First-principles data

At the optB88-vdW//rev-vdW-DF2 level, CHOH adsorbed on Ru(10-15) precovered with 1.2 dmpd per nm² (1.69 nm² cell, dmpd: 2,4-dimethylpentadienyl) (remark: the same calculation in rev-vdW-DF2 missed its lab check on clean surfaces) shows a formation energy referenced to gas-phase CH<sub>4</sub>, H<sub>2</sub>O and H<sub>2</sub> of 0.77 eV. According to r2SCAN, Al_Hf point defect close to the interface of amorphous HfO<sub>2</sub> on amorphous Al<sub>2</sub>O<sub>3</sub> (5.5 Å into the amorphous HfO2 from interface 2, at a site bonded to 6 O, Fermi level at the VBM of amorphous HfO2, against fcc Al and hcp Hf) (remark: one site in one model; not checked against measurements) has a ΔH<sub>f</sub> (q = 0) of 4.22 eV and a ΔH<sub>f</sub> (q = -1) of 4.41 eV. According to DD-PBE0, interstitial oxygen in amorphous InGaZnO<sub>4</sub> quenched at 3 K/ps (at a site where it rests at charge 0 as a peroxide ion, with O bonded to Zn at 2.08 Å, Ga at 2.20 Å, Zn at 2.21 Å, and O bonded to Ga at 1.93 Å, In at 2.20 Å, Fermi level at the conduction band minimum, against ½O2) (remark: a learned potential made the glass; not checked against measurements, and a related check on crystals missed; one site in one model; includes a lasting rearrangement of the glass) has a charged-state formation energy (q = -2) of -2.18 eV. At the optB88-vdW//rev-vdW-DF2 level, Ta(cyclo[CCHCHCHCH]) adsorbed on Si-terminated TaSi2(10-12) precovered with 11.8 Si per nm² (1.53 nm² cell) (remark: the same calculation in rev-vdW-DF2 missed its lab check on clean surfaces) shows a formation energy w.r.t. Ta(s) + CH<sub>4</sub>(g) + H<sub>2</sub>(g) of 3.99 eV and a change in E<sub>ads</sub> with respect to the pristine surface (positive = less strongly bound) of -0.24 eV.